Simulation summary

gaseous ScCl2(C2H4), name: dichloro(ethylene)scandium; ωB97M-V//ωB97X-D3(BJ) (remark: not checked against measurements); IE_ad: 7.13 eV
gaseous SnCl3(NSi2H6), name: trichloro(disilylamido)tin; ωB97M-V//ωB97X-D3(BJ) (remark: not checked against measurements; the ion is at best metastable); IE_ad: 9.35 eV
gaseous FeOF2, name: difluorooxoiron; CCSD(T)//ωB97X-D3(BJ) (remark: not checked against measurements; a ground state's spin is unsure); IE_ad: 11.81 eV
gaseous ZnEt(OMe2), name: (dimethyl ether)(ethyl)zinc; ωB97M-V//ωB97X-D3(BJ) (remark: not checked against measurements); IE_ad: 5.10 eV
gaseous PtO2, name: platinum dioxide; PBE0-D3(BJ)//ωB97X-D3(BJ) (remark: the double hybrid and the other functionals disagree); IE_ad: 11.32 eV
gaseous Al(iBu), name: isobutylaluminium; r2SCAN-D4//ωB97X-D3(BJ); IE_ad: 6.95 eV
gaseous NF3, name: nitrogen trifluoride; CCSD(T)//ωB97X-D3(BJ) (remark: not checked against measurements); IE_ad: 12.60 eV; AEA to a markedly elongated anion structure: 1.24 eV; VDE of the anion (substantial bond elongation): 3.51 eV
gaseous TiCl2I, name: dichloroiodotitanium; r2SCAN-D4//ωB97X-D3(BJ) (remark: not checked against measurements); IE_ad: 8.41 eV; adiabatic electron affinity: 2.05 eV
gaseous BH2(NH2), name: aminoborane; B2GP-PLYP-D3(BJ)//ωB97X-D3(BJ) (remark: not checked against measurements); IE_ad: 10.43 eV
gaseous CoO2, name: cobalt dioxide; PBE0-D3(BJ)//ωB97X-D3(BJ) (remark: not checked against measurements; a ground state's spin is unsure; lacks the spin-orbit correction); adiabatic ionisation potential (AIP) for forming the rearranged cation: 9.04 eV
gaseous IrMeCl, name: chloro(methyl)iridium; ωB97M-V//ωB97X-D3(BJ) (remark: not checked against measurements; a ground state's spin is unsure); IE_ad: 8.63 eV; vertical electron affinity: 1.60 eV; vertical electron detachment energy of the rearranged anion: 2.62 eV
gaseous Pt(CO)4, name: tetracarbonylplatinum; r2SCAN-D4//ωB97X-D3(BJ); IE_ad: 8.48 eV
gaseous SiF3(NHMe2), name: (dimethylamine)trifluorosilicon; ωB97M-V//ωB97X-D3(BJ) (remark: not checked against measurements); IE_ad: 4.96 eV
gaseous PGMEA, name: 1-methoxy-2-propyl acetate; r2SCAN-D4//ωB97X-D3(BJ) (remark: not checked against measurements); adiabatic ionisation potential (AIP) for forming the rearranged cation: 8.07 eV
gaseous [CuBr]2, name: copper monobromide dimer; PBE0-D3(BJ)//ωB97X-D3(BJ) (remark: not checked against measurements); IE_ad: 8.62 eV; vertical electron affinity: 0.82 eV; adiabatic electron affinity (rearranged anion): 1.59 eV; vertical electron detachment energy of the rearranged anion: 2.36 eV
gaseous GaCl(NHtBu), name: (tert-butylamido)chlorogallium; ωB97M-V//ωB97X-D3(BJ) (remark: not checked against measurements); IE_ad: 6.89 eV